Task: estimate the rVV10 result for monoclinic SnZrTiS2Se4 (Cm, No. 8) (remark: doubtful: the cell and its end members may not have kept one structure).
Answer: mixing energy relative to TiSn2S2Se4 and TiZr2S2Se4 in the C2/m structure 9.146 meV per atom

Task: estimate the HSE03 result for γ-MoC (P-6m2, No. 187) ((0001) biaxial strain, ε = +2%) (remark: without LO-TO splitting).
Answer: highest-frequency Γ mode without LO–TO splitting 591 cm⁻¹

Q: What does TASK give for orthorhombic ordered Hg0.25Cd0.75Se0.5Te0.5 (Cmm2, No. 35)?
A: The electron effective mass m* is 0.10 mₑ.

Q: What does PBEsol give for Ag3PtCu2Al2 (Fmmm)?
A: The DOS within ~0.4 eV of E_F is 0.332 states/eV per atom, the G_Hill is 37.36 GPa, the Hill-averaged Young's modulus is 103.5 GPa, the highest Gamma-point phonon wavenumber of the calculated cell is 279.1 cm⁻¹, the Poisson's ratio (Hill) is 0.385 and the v_L (polycrystal) is 4.456 km s⁻¹.

Task: estimate the HSE06 result for GaAlAs2 (I-42d) (on the lattice of GaAlP2).
Answer: calculated minimum direct band gap 1.860 eV

Task: estimate the SevenNet-l3i5 (machine-learned potential) result for TiSiO4 (F-43m).
Answer: average volume per atom 21.0 Å^3/atom

Q: What does HSE06 give for CuZn2GaTe4 (I-42m) (+1.6% biaxial strain in the (100) plane, other dimensions held)?
A: The calculated minimum direct band gap is 1.530 eV, the ΔE vs. the undeformed cell is 4.829 meV per atom and the ⟨σ_∥⟩ (tension positive) is 1.637 GPa.

Task: estimate the r2SCAN result for K2Mg2Si2O7 (P-31m) (at 4.5 GPa).
Answer: average volume per atom 10.9 Å^3/atom

Q: What does r2SCAN give for tetragonal Ir4TiSc3 (P4/mmm, No. 123)?
A: The enthalpy of formation is -1.07 eV per atom.

Q: What does SOGGA give for monoclinic MoSSe (P21/m, No. 11)?
A: The DOS within ~0.2 eV of E_F is 0.244 states/eV per atom.

Q: What does r2SCAN give for rhombohedral Ga4ZnP4S (R3m, No. 160) ((11-20) biaxial strain, ε = +1%)?
A: The ΔE vs. the undeformed cell is 2.323 meV per atom and the ⟨σ_∥⟩ (tension positive) is 1.823 GPa.

Task: estimate the r2SCAN result for monoclinic ordered Si0.5Sn0.25Ge0.25 (Cc, No. 9).
Answer: lowest zone-center optical phonon frequency (negative if imaginary) 79.44 cm⁻¹

Task: estimate the r2SCAN+SOC result for monoclinic Nb4CN3 (Pm, No. 6).
Answer: DOS within ~0.2 eV of E_F 0.409 states/eV per atom

Q: What does HSE06 give for Ta2Co (I4/mcm) (+1% biaxial strain in the (110) plane) (remark: doubtful: the average over energy may be far from the value at the Fermi level itself, and can even change the other way)?
A: The DOS within ~0.2 eV of E_F is 0.654 states/eV per atom.

Task: estimate the r2SCAN result for Zr8As3P (I4mm).
Answer: enthalpy of formation -1.02 eV per atom

Task: estimate the r2SCAN result for cubic IrMoNbZr (F-43m, No. 216).
Answer: average volume per atom 17.1 Å^3/atom